Computed values

According to r2SCAN+rVV10 with HSE06 band edges, substitutional Mg on the Al site in CuAlSnSe4 [I-4] has a (0/-) CTL above the VBM of 0.07 eV and a (0/-) CTL below the CBM of 1.52 eV.

According to HSE, a Sr antisite on the Y site in Sr2YAg5S6 [C2/m] has a (0/-) CTL above the VBM of 0.06 eV and a (0/-) CTL below the CBM of 2.23 eV.

At the DD-RSH-CAM level, a missing Na atom in K3Na2SnP3 [Cmce] (site 8d at 0.08 0 0) (remark: further charges may be stable) shows a (0/-) CTL above the VBM of 0.65 eV and a (0/-) CTL below the CBM of 1.62 eV.

At the r2SCAN+rVV10 with HSE06 band edges level, a N antisite on the I site in thorium nitride iodide [P4/nmm] shows a (+/0) CTL above the VBM of 1.29 eV, a (+/0) CTL below the CBM of 2.42 eV, a (0/2-) CTL above the VBM of 2.29 eV and a (0/2-) CTL below the CBM of 1.42 eV.

At the HSE level, substitutional F on the S site in calcium indium sulfide [Cccm] (site 8l at 0.21 0.93 0) shows a (+/-) CTL above the VBM of 2.19 eV and a (+/-) CTL below the CBM of 0.92 eV.

According to r2SCAN with HSE06 band edges, substitutional vanadium on the Pt site in BaSm2PtO5 [P4/mbm] (remark: 4f levels left out) has a (2+/+) CTL above the VBM of 1.11 eV, a (2+/+) CTL below the CBM of 2.79 eV, a (+/0) CTL above the VBM of 2.27 eV, a (+/0) CTL below the CBM of 1.62 eV, a (0/2-) CTL above the VBM of 3.22 eV and a (0/2-) CTL below the CBM of 0.68 eV.

According to r2SCAN with HSE06 band edges, O vacancy in Pr2MoB2O9 [P-1] (site 2i at 0.36 0.06 0.38) (remark: further charges may be stable; 4f levels left out) has a (2+/+) CTL above the VBM of 1.97 eV, a (2+/+) CTL below the CBM of 2.76 eV, a (+/0) CTL above the VBM of 3.33 eV and a (+/0) CTL below the CBM of 1.40 eV.

According to r²SCAN, a defect pair of substitutional Y on the Hf site and substitutional Y on the Hf site in monoclinic hafnium oxide [P21/c] has a (-/2-) CTL above the VBM of 0.24 eV.

According to r²SCAN, a defect pair of substitutional Si on the Ga site and substitutional Te on the P site in gallium phosphide has a (2+/0) CTL above the VBM of 1.21 eV.

At the DD-RSH-CAM level, a missing Zn atom in BaZnTe2O7 [Ama2] (remark: further charges may be stable) shows a (+/-) CTL above the VBM of 1.24 eV, a (+/-) CTL below the CBM of 3.95 eV, a (-/2-) CTL above the VBM of 1.61 eV and a (-/2-) CTL below the CBM of 3.58 eV.

According to r2SCAN with HSE06 band edges, substitutional Zr on the Pr site in NaPr(SeO4)2 [P-1] (remark: 4f levels left out) has a (+/-) CTL above the VBM of 3.32 eV and a (+/-) CTL below the CBM of 2.46 eV.

At the HSE level, a defect pair of substitutional S on the O site and substitutional S on the O site in α-quartz silica shows a (2+/+) CTL above the VBM of 1.58 eV, a (2+/+) CTL below the CBM of 6.21 eV, a (+/0) CTL above the VBM of 2.26 eV and a (+/0) CTL below the CBM of 5.52 eV.